Computed values

formula; symmetry; case; functional; remark; result
Hf3ZrC2N2; No. 99; P_{C} (next to 5 Hf and 1 Zr), site fraction 1/8; optB88-vdW; -; density of states within about 0.4 eV of the Fermi level 0.234 states/eV per atom
TiAuAlGa; Pmmm; -; GGA-PBEsol; -; "density of states within about 0.4 eV of the Fermi level 0.484 states/eV per atom; energy of mixing from TiAuAl2 and TiAuGa2 in the P4/mmm structure -1.850 meV/atom"
YbPdBi; No. 216; neutral Yb_{Bi}, calculated in a cell of 24 atoms; HSE03; -; density of states within about 0.4 eV of the Fermi level 1.148 states/eV per atom
SrZnBi2; No. 139; -; GGA-PBEsol; doubtful: it relaxed to a cell whose proportions differ from the given one's by over 8%; density of states within about 0.4 eV of the Fermi level 0.263 states/eV per atom
Y3InN; No. 221; -; r²SCAN; -; density of states within about 0.4 eV of the Fermi level 0.395 states/eV per atom
Pd (palladium); No. 225; substitutional vanadium, site fraction 1/27; OFR2; -; density of states within about 0.4 eV of the Fermi level 1.509 states/eV per atom
Fe5GaP; No. 123; -; GGA-PBEsol; -; "density of states within about 0.4 eV of the Fermi level 0.817 states/eV per atom; spin polarisation near the Fermi level -61.46 %; largest spin moment on one atom 2.340 μB"
Cs5Hg19; No. 87; In_{Hg} (4-fold site), site fraction 1/19; HSE; -; density of states within about 0.4 eV of the Fermi level 0.385 states/eV per atom